DFT results

formula; system; functional; remark; result
SiH3N(CH3)2 adsorbate on the Si-terminated (111) surface of CoSi2 precovered with 3.4 C₂H₅C₅H₄ per nm²; periodic surface cell of 1.49 square nanometres; rev-vdW-DF2; the layer has a lower arrangement that the search missed; "q_ads (Bader) 0.00 e; adsorbate-induced work function change 0.10 eV; top harmonic vibrational frequency of the adsorbed species 2999 cm⁻¹"
CH3 adsorbed on Al-terminated RuAl(100) precovered with 13.0 F per nm²; periodic surface cell of 1.07 square nanometres; rev-vdW-DF2; "the surface itself rearranges; the layer rearranges into a higher form than its reference, and a lower one may exist"; "q_ads (Bader) -0.62 e; adsorbate-induced work function change -0.49 eV; top harmonic vibrational frequency of the adsorbed species 3043 cm⁻¹"
TiO(CH3CH(CH3)O)3 on a TiN(100) surface with N and Ti atoms in its terminating layer; -; rev-vdW-DF2; -; "q_ads (Bader) -1.14 e; Δφ on adsorption at 1.34 nm² per adsorbate -0.20 eV; top harmonic vibrational frequency of the adsorbed species 3030 cm⁻¹"
SiH3SiH adsorbed on Ni/Si-terminated NiSi(010) (axes b < a < c); -; rev-vdW-DF2; -; "q_ads (Bader) 0.13 e; Δφ on adsorption at 1.16 nm² per adsorbate -0.13 eV; top harmonic vibrational frequency of the adsorbed species 2125 cm⁻¹"
CH3 adsorbed on Si-terminated IrSi(011) (axes b < a < c) precovered with 10.2 F per nm²; 1.57 nm² cell; rev-vdW-DF2; "the surface itself rearranges; the layer rearranges into a lower form than its reference; an adsorbed state may be short-lived; the layer has a lower arrangement that the search missed; the search may have missed a lower arrangement of the layer; may include a further rebuilding of the surface"; "q_ads (Bader) 0.01 e; adsorbate-induced work function change -0.15 eV; top harmonic vibrational frequency of the adsorbed species 3095 cm⁻¹"
SF6 on the fluorinated (111) surface of bixbyite Y2O3 carrying 3.1 bridging F atoms per nm²; 0.52 intact molecules per nm²; r²SCAN+rVV10; -; "adsorbate net charge from Bader analysis -0.03 e; vacuum level shift upon adsorption -0.24 eV"
CF2/c(2×2)-Cl/Cu(100), θ(Cl) = 0.5 ML in fourfold hollow sites; 0.99 intact molecules per nm²; r²SCAN+rVV10; a bond of the surface opens; "adsorbate net charge from Bader analysis -0.19 e; work function shift upon adsorption 0.15 eV"
(CH3)2NNH2 on the (110) surface of molybdenum precovered with 8.0 chlorine atoms per nm²; periodic surface cell of 1.12 square nanometres; rev-vdW-DF2; the layer rearranges into a higher form than its reference, and a lower one may exist; "q_ads (Bader) 0.10 e; adsorbate-induced work function change -0.55 eV; top harmonic vibrational frequency of the adsorbed species 3285 cm⁻¹"
adsorbed SiH2CH3 on tetragonal MoSi2(112) (Si termination, 16.9 F/nm² preadsorbed); periodic surface cell of 1.24 square nanometres; rev-vdW-DF2; "the surface itself rearranges; the layer rearranges into a higher form than its reference, and a lower one may exist; an adsorbed state may be short-lived; the layer has a lower arrangement that the search missed; may include a further rebuilding of the surface"; "q_ads (Bader) 0.41 e; adsorbate-induced work function change -0.42 eV; top harmonic vibrational frequency of the adsorbed species 3072 cm⁻¹"
SiCl4 on Si-terminated NiSi2(111) with 3.5 preadsorbed CH3 per nm²; periodic surface cell of 1.15 square nanometres; rev-vdW-DF2; -; "q_ads (Bader) -0.05 e; adsorbate-induced work function change 0.04 eV; top harmonic vibrational frequency of the adsorbed species 591 cm⁻¹"
aniline adsorbed on bare tetragonal SrTiO3(001), SrO-ended; coverage 0.83 per nm², intact; r²SCAN+rVV10; the real surface's reconstruction is left out; "adsorbate net charge from Bader analysis -0.11 e; vacuum level shift upon adsorption 0.50 eV"
Al(CH3)3 adsorbed on Al-terminated Al3Ta(110) precovered with 17.9 Ta per nm²; periodic surface cell of 1.4 square nanometres; rev-vdW-DF2; "an adsorbed state may be short-lived; it may split as it lands"; "q_ads (Bader) -0.59 e; adsorbate-induced work function change -0.43 eV; top harmonic vibrational frequency of the adsorbed species 2997 cm⁻¹"
CHOH adsorbed on a Ru(10-15) slab already carrying 1.2 chd per nm²; 1.69 nm² cell, chd: 1,3-cyclohexadiene; rev-vdW-DF2; -; "q_ads (Bader) -0.32 e; adsorbate-induced work function change 0.09 eV; top harmonic vibrational frequency of the adsorbed species 3270 cm⁻¹"
Br* on Al/Sc-terminated Al3Sc(111) bearing 8.6 Br* per nm²; periodic surface cell of 1.16 square nanometres; rev-vdW-DF2; -; "q_ads (Bader) -0.71 e; adsorbate-induced work function change -0.03 eV; top harmonic vibrational frequency of the adsorbed species 157 cm⁻¹"
Si2H6 on Si-terminated Mo3Si(110) with 3.7 preadsorbed N(CH3)2 per nm²; periodic surface cell of 1.35 square nanometres; rev-vdW-DF2; "the layer rearranges into a higher form than its reference, and a lower one may exist; an adsorbate has partly split; an adsorbed state may be short-lived; the search may have missed a lower arrangement of the layer"; "q_ads (Bader) -0.58 e; adsorbate-induced work function change 0.50 eV; top harmonic vibrational frequency of the adsorbed species 2090 cm⁻¹"
Ni(PF3)2* on Al-terminated Ni2Al3(10-11); -; rev-vdW-DF2; -; "q_ads (Bader) -2.10 e; Δφ on adsorption at 1.21 nm² per adsorbate 0.76 eV; top harmonic vibrational frequency of the adsorbed species 828 cm⁻¹"